DFT results

PET-OMAD-S (machine-learned potential) run on PbAsSe, sheet finished: E_form = 0.1 eV per atom
DFT (LDA) run on ZnSnO2 [No. 129] finished: E_form = -1.3 eV per atom
DFT-PBEsol run on TiCuAl2 [No. 123] finished: E_form = -0.4 eV per atom
PBE+U run on Eu2Pd5Sn4 [Cmce] finished: E_form = -0.6 eV per atom